1. Nb3TaAsP3 (Cm, #8), N-on-P substitution (site 5 of 6), 1 out of 12: GGA-PBEsol (remark: doubtful: it relaxed to a cell whose proportions differ from the given one's by over 8%) near-Fermi-level density of states (DOS, window half-width ≈ 0.4 eV) 0.242 states/eV per atom